Simulation summary

We ran r2SCAN+D3(BJ) on Sn2GeSiO8 (No. 10) ((001) in-plane biaxial strain of +0.75%) and found that its harmonic mean of the directional hole effective masses is 1.492 m_e.
When spinel Sc2CdS4 (lattice fixed to that of Lu2CdS4) is calculated with DFT (LDA), the harmonic mean of the directional hole effective masses is 0.406 m_e.
When PbZn2SeTe2 (No. 44) is calculated with DFT (LDA) (remark: doubtful), the harmonic mean of the directional hole effective masses is 0.484 m_e.
We ran DFT-PBE on Sn2InTaO6 (P4/mmm) (remark: doubtful) and found that its harmonic mean of the directional hole effective masses is 0.733 m_e.
We ran DFT-PBE on SnGe2N4 (Pm) (-2.25% uniaxial strain along [100], other dimensions held) (remark: doubtful) and found that its harmonic mean of the directional hole effective masses is 2.084 m_e.
We ran DFT-PBEsol on Zn5S4Se (No. 8) and found that its harmonic mean of the directional hole effective masses is 0.351 m_e.
We ran DFT (LDA) on GeSi3O8 (No. 5) ((001) in-plane biaxial strain of -0.8%) and found that its harmonic mean of the directional hole effective masses is 2.325 m_e, its strain energy is 0.395 meV/atom and its average in-plane stress (tensile positive) is -0.411 GPa.
We ran DFT (LDA) on cesium strontium iodide (CsSrI3) (No. 221) (remark: doubtful) and found that its harmonic mean of the directional hole effective masses is 1.096 m_e.
When SrLuGaO4 (No. 107) is calculated with DFT-PBE, the harmonic mean of the directional hole effective masses is 1.496 m_e.
We ran DFT-PBE on Ti3SiO8 (No. 10) ((001) in-plane biaxial strain of -2.4%) and found that its harmonic mean of the directional hole effective masses is 3.634 m_e.
When RbAgO (I4/mmm) is calculated with GLLB-SC (remark: doubtful), the harmonic mean of the directional hole effective masses is 3.445 m_e.
When HfZr3S8 (No. 115) is calculated with vdW-DF-cx, the harmonic mean of the directional hole effective masses is 0.369 m_e.
When hafnium zirconate (HfZrO4) (No. 14) (shear strain of +1.12% between the [001] and [010] directions) is calculated with DFT (LDA), the harmonic mean of the directional hole effective masses is 1.918 m_e, the strain energy is 0.886 meV/atom and the shear stress τ is 2.053 GPa.
When cubic lanthanum aluminium oxide (No. 221) (under uniaxial strain of +3% in the [110] direction) is calculated with WC, the harmonic mean of the directional hole effective masses is 0.930 m_e.
When GaAlP2 (No. 8) is calculated with PBEsol+D3(BJ), the harmonic mean of the directional hole effective masses is 0.339 m_e.
We ran PBE+D3 on MgSnZn2O4 (No. 111) (under uniaxial strain of -1.6% in the [001] direction) (remark: doubtful) and found that its harmonic mean of the directional hole effective masses is 1.692 m_e.
When KBiZr2O6 (No. 123) is calculated with DFT-PBEsol (remark: doubtful), the harmonic mean of the directional hole effective masses is 1.711 m_e.
When hafnium germanate (HfGeO4) (No. 125) is calculated with SCAN (remark: doubtful), the harmonic mean of the directional hole effective masses is 3.040 m_e.
We ran PBEsol+D3(BJ) on Li3Ag2F5 (No. 71) and found that its harmonic mean of the directional hole effective masses is 2.268 m_e.
We ran DFT (LDA) on a sheet of CdBr2 (remark: doubtful) and found that its harmonic mean of the directional hole effective masses is 0.868 m_e.
When chalcopyrite magnesium silicon nitride (under uniaxial strain of -0.5% in the [001] direction) is calculated with DFT-PBE, the harmonic mean of the directional hole effective masses is 1.446 m_e.
We ran RPBE on HgZn3S3Se (No. 156) and found that its harmonic mean of the directional hole effective masses is 0.386 m_e.
When BaSr2Hf3O9 (P-3m1) (on the lattice of BaSr2Ti3O9) is calculated with DFT-PBE (remark: doubtful), the harmonic mean of the directional hole effective masses is 1.143 m_e.
When iron arsenide sulfide (FeAsS) (No. 14) ((100) in-plane biaxial strain of +2%) is calculated with DFT-PBE (remark: doubtful), the harmonic mean of the directional hole effective masses is 1.746 m_e.
We ran PBE+D3(BJ) on Al4AsSb3 (No. 121) ((001) in-plane biaxial strain of -2.4%) and found that its harmonic mean of the directional hole effective masses is 0.195 m_e.
We ran PBE+D3(BJ) on CsGaTe2 (No. 15) ((010) in-plane biaxial strain of -2%) (remark: doubtful) and found that its harmonic mean of the directional hole effective masses is 0.784 m_e.
We ran DFT-PBE on Sc3In2N5 (Immm) and found that its harmonic mean of the directional hole effective masses is 0.518 m_e.
We ran DFT-PBE on HgZn7Se4S4 (No. 6) ((001) in-plane biaxial strain of +2%) and found that its harmonic mean of the directional hole effective masses is 0.292 m_e, its strain energy is 6.158 meV/atom and its average in-plane stress (tensile positive) is 2.253 GPa.
When CuAlMo2O8 (P2) is calculated with DFT-PBEsol, the harmonic mean of the directional hole effective masses is 1.491 m_e.
When zirconium titanate (ZrTiO4) (No. 12) ((001) in-plane biaxial strain of -1.5%) is calculated with DFT-PBEsol (remark: doubtful), the harmonic mean of the directional hole effective masses is 2.045 m_e.
We ran revPBE on LaYAl2O6 (No. 155) (uniaxial [0001] strain of +2.4%, laterally clamped) and found that its harmonic mean of the directional hole effective masses is 1.633 m_e.
When NaLaHfSnO6 (No. 82) (under uniaxial strain of -1.6% in the [110] direction) is calculated with DFT-PBEsol, the harmonic mean of the directional hole effective masses is 1.658 m_e, the strain energy is 2.734 meV/atom and the stress along the uniaxial loading direction (positive for tension) is -4.044 GPa.